Relaxed structures from a DFT study of an ordered monolayer of the carboxylic acid C11H5F17O2 (R-COOH → RCOO* + ½ H2, R = 1H,1H,2H,2H-perfluorodecyl) on bare ZrN(100)

They can include metastable forms, forms that only their symmetry keeps from distorting, and reference structures, such as a clean host or a free molecule. Many lattices were held, and may come from another functional. Learned potentials proposed many of the starting structures, and made any amorphous part.

A slab (22 C, 34 F, 8 H, 28 N, 4 O and 28 Zr atoms), relaxed in rev-vdW-DF2 with the first 28 atoms held:
124
Lattice="-6.2836 8.0789 0 -6.2836 -3.5906 0 0 0 42" pbc="T T F"
Zr -6.732 -1.347 1
N -4.488 -0.898 1
Zr -2.244 -0.449 1
N 0 0 1
N -7.181 0.898 1
Zr -4.937 1.346 1
N -2.693 1.795 1
N -9.874 2.693 1
Zr -7.63 3.142 1
N -5.386 3.591 1
Zr -3.142 4.039 1
Zr -10.323 4.937 1
N -8.079 5.386 1
Zr -5.835 5.835 1
N -6.732 -1.347 3.289
Zr -4.488 -0.898 3.289
N -2.244 -0.449 3.289
Zr 0 0 3.289
Zr -7.181 0.898 3.289
N -4.937 1.346 3.289
Zr -2.693 1.795 3.289
Zr -9.874 2.693 3.289
N -7.63 3.142 3.289
Zr -5.386 3.591 3.289
N -3.142 4.039 3.289
N -10.323 4.937 3.289
Zr -8.079 5.386 3.289
N -5.835 5.835 3.289
Zr -6.745 -1.362 5.596
N -4.487 -0.892 5.614
Zr -2.232 -0.448 5.578
N -7.181 0.899 5.623
Zr -4.931 1.358 5.569
N -2.696 1.788 5.628
N -9.875 2.687 5.615
Zr -7.621 3.158 5.59
N -5.384 3.596 5.632
Zr -3.148 4.028 5.575
Zr -10.322 4.937 5.592
N -8.082 5.39 5.642
Zr -5.844 5.832 5.582
N -6.28 8.074 5.628
Zr -4.499 -0.911 7.776
N -2.27 -0.439 7.834
Zr -7.187 0.896 7.801
N -4.958 1.32 7.815
Zr -9.866 2.705 7.778
N -5.806 5.816 7.841
N -6.742 -1.343 7.934
Zr -0.009 0.006 7.907
N -9.415 0.467 7.852
Zr -2.696 1.8 7.902
N -7.624 3.146 7.9
Zr -5.373 3.584 7.902
N -10.318 4.939 7.916
Zr -8.07 5.391 7.924
O -3.208 1.855 10.062
O -5.086 3.127 10.08
O -7.7 5.747 10.108
O -6.48 7.66 10.069
F -7.358 1.377 10.563
C -4.303 2.255 10.579
C -6.944 6.621 10.647
H -4.588 0.515 11.765
F -9.519 0.798 11.849
C -7.177 1.163 11.94
C -4.673 1.606 11.899
F -6.949 -0.188 12.075
C -6.503 6.414 12.084
H -5.454 6.742 12.146
H -6.269 3.046 12.234
H -6.554 5.345 12.327
F -8.827 2.819 12.427
F -3.274 -1.389 12.488
C -6.036 1.995 12.467
C -8.578 1.479 12.567
H -3.884 1.866 12.623
H -1.217 0.173 12.745
C -7.3 7.233 13.115
C -8.615 6.584 13.497
H -6.025 1.882 13.56
F -8.441 5.235 13.748
F -4.828 4.343 13.839
H -6.707 7.329 14.039
C -8.753 1.113 14.084
F -8.433 -0.206 14.262
F -5.306 -0.518 14.519
F -4.627 -2.622 14.659
F -2.974 0.479 14.673
F -10.445 2.671 14.739
C -3.911 4.921 14.67
C -2.955 -0.888 14.788
F -7.891 1.881 14.82
C -4.417 -1.36 15.132
F -2.127 -1.21 15.834
F -4.186 2.929 15.948
F -6.453 4.794 15.889
C -4.122 4.288 16.093
F -6.856 -2.292 16.172
C -4.712 -1.358 16.67
C -5.438 4.764 16.803
F -6.774 -0.19 16.888
F -9.347 1.017 16.889
C -6.233 -1.434 17.033
F -4.209 -0.21 17.21
F -10.368 5.642 17.224
F -5.242 6.028 17.281
F -6.445 2.705 17.464
F -2.539 1.802 18.001
C -5.877 3.83 17.984
F -7.949 4.995 18.283
F -6.313 -3.281 18.543
C -6.491 -1.928 18.501
F -4.78 3.476 18.718
C -1.648 1.993 19.017
C -6.908 4.47 18.968
F -5.587 -1.338 19.336
F -7.972 -0.292 19.408
F -6.334 5.439 19.711
F -2.364 -0.153 19.835
F -7.371 3.508 19.797
C -2.12 1.117 20.223
F -3.262 1.638 20.723
F -1.179 1.11 21.196

A slab (22 C, 34 F, 8 H, 28 N, 4 O and 28 Zr atoms), relaxed in rev-vdW-DF2 with the first 28 atoms held:
124
Lattice="-6.2836 8.0789 0 -6.2836 -3.5906 0 0 0 42" pbc="T T F"
Zr -6.732 -1.347 1
N -4.488 -0.898 1
Zr -2.244 -0.449 1
N 0 0 1
N -7.181 0.898 1
Zr -4.937 1.346 1
N -2.693 1.795 1
N -9.874 2.693 1
Zr -7.63 3.142 1
N -5.386 3.591 1
Zr -3.142 4.039 1
Zr -10.323 4.937 1
N -8.079 5.386 1
Zr -5.835 5.835 1
N -6.732 -1.347 3.289
Zr -4.488 -0.898 3.289
N -2.244 -0.449 3.289
Zr 0 0 3.289
Zr -7.181 0.898 3.289
N -4.937 1.346 3.289
Zr -2.693 1.795 3.289
Zr -9.874 2.693 3.289
N -7.63 3.142 3.289
Zr -5.386 3.591 3.289
N -3.142 4.039 3.289
N -10.323 4.937 3.289
Zr -8.079 5.386 3.289
N -5.835 5.835 3.289
Zr -6.733 -1.348 5.593
N -4.491 -0.894 5.644
Zr -2.254 -0.452 5.585
N -7.179 0.904 5.61
Zr -4.923 1.346 5.576
N -2.689 1.79 5.63
N -9.874 2.695 5.617
Zr -7.625 3.154 5.57
N -5.389 3.584 5.628
Zr -3.154 4.027 5.594
Zr -10.316 4.954 5.591
N -8.078 5.391 5.638
Zr -5.841 5.825 5.574
N -6.285 8.074 5.614
Zr -6.278 -3.581 7.781
Zr -7.196 0.885 7.767
N -4.962 1.361 7.823
Zr -9.885 2.694 7.798
N -7.651 3.115 7.811
N -5.826 5.85 7.848
N -6.73 -1.344 7.922
Zr -4.481 -0.89 7.927
N -2.221 -0.471 7.857
Zr -2.692 1.794 7.911
Zr -5.382 3.596 7.897
N -3.15 4.043 7.931
N -10.318 4.947 7.9
Zr -8.067 5.382 7.909
O -4.332 -0.373 10.122
O -2.971 1.441 10.076
O -5.906 3.604 10.062
O -7.789 4.866 10.092
F -10.21 3.238 10.364
C -7.056 3.918 10.52
C -3.764 0.633 10.665
H -7.734 2.024 11.157
F -6.182 6.894 11.484
C -7.58 3.017 11.623
C -10.106 2.903 11.726
F -10.089 1.526 11.764
H -6.142 0.373 12.073
C -4.043 0.94 12.124
H -4.188 2.03 12.192
H -8.935 4.594 12.234
C -8.854 3.5 12.314
H -6.778 2.872 12.357
C -11.447 3.389 12.384
H -5.076 -0.904 12.666
C -5.246 0.182 12.685
H -3.13 0.714 12.701
F -11.306 4.71 12.745
F -6.087 4.968 13.252
H -8.839 3.233 13.379
C -5.564 6.165 13.659
F -1.263 -0.583 13.814
F -7.903 0.728 14.016
C -5.537 0.593 14.111
F -5.584 1.976 14.228
F -6.998 -1.273 14.33
F -10.728 2.332 14.403
C -6.612 6.869 14.59
C -6.891 0.051 14.659
F -8.323 5.231 14.805
F -4.538 0.156 14.962
F -12.248 4.206 15.35
C -7.352 5.86 15.539
F -2.938 2.734 15.927
F -6.463 4.925 15.978
C -7.096 0.188 16.211
F -2.252 -0.337 16.422
F -9.178 1.33 16.355
C -8.6 0.125 16.644
F -6.58 1.377 16.635
F -10.248 5.714 16.563
F -6.421 -0.828 16.829
C -8.021 6.533 16.79
C -9.174 5.665 17.4
F -8.746 4.369 17.502
F -4.875 3.391 17.688
F -7.061 6.733 17.74
C -8.817 -0.16 18.172
F -2.296 2.108 18.41
C -3.99 3.782 18.65
F -3.713 -0.65 18.793
F -4.082 5.136 18.808
C -9.669 6.118 18.81
F -7.93 0.585 18.894
F -10.767 5.397 19.132
F -4.641 1.772 19.755
F -6.708 3.706 19.758
F -8.726 5.913 19.753
C -4.403 3.092 19.992
C -5.692 3.684 20.651
F -3.38 3.208 20.891
F -5.481 4.934 21.111
F -6.046 2.898 21.692

A slab (28 N and 28 Zr atoms), relaxed in rev-vdW-DF2 with the first 28 atoms held:
56
Lattice="-6.2836 8.0789 0 -6.2836 -3.5906 0 0 0 42" pbc="T T F"
Zr -6.732 -1.347 1
N -4.488 -0.898 1
Zr -2.244 -0.449 1
N 0 0 1
N -7.181 0.898 1
Zr -4.937 1.346 1
N -2.693 1.795 1
N -9.874 2.693 1
Zr -7.63 3.142 1
N -5.386 3.591 1
Zr -3.142 4.039 1
Zr -10.323 4.937 1
N -8.079 5.386 1
Zr -5.835 5.835 1
N -6.732 -1.347 3.289
Zr -4.488 -0.898 3.289
N -2.244 -0.449 3.289
Zr 0 0 3.289
Zr -7.181 0.898 3.289
N -4.937 1.346 3.289
Zr -2.693 1.795 3.289
Zr -9.874 2.693 3.289
N -7.63 3.142 3.289
Zr -5.386 3.591 3.289
N -3.142 4.039 3.289
N -10.323 4.937 3.289
Zr -8.079 5.386 3.289
N -5.835 5.835 3.289
Zr -6.732 -1.347 5.585
N -4.487 -0.898 5.609
Zr -2.243 -0.449 5.583
N -0.001 -0.001 5.605
Zr -9.425 0.451 5.585
N -7.181 0.898 5.607
Zr -4.938 1.346 5.582
N -2.694 1.795 5.609
N -9.874 2.693 5.606
Zr -7.63 3.141 5.584
N -5.386 3.591 5.609
Zr -10.325 4.935 5.585
N -8.079 5.386 5.609
Zr -5.834 5.836 5.584
Zr -4.49 -0.898 7.788
Zr 0.001 -0.001 7.787
Zr -7.182 0.897 7.787
Zr -2.691 1.796 7.788
Zr -9.875 2.693 7.787
Zr -5.385 3.59 7.788
Zr -8.08 5.387 7.788
N -6.733 -1.346 7.924
N -2.245 -0.45 7.92
N -4.938 1.347 7.919
N -7.63 3.142 7.921
N -3.142 4.039 7.922
N -10.322 4.937 7.924
N -5.835 5.834 7.921
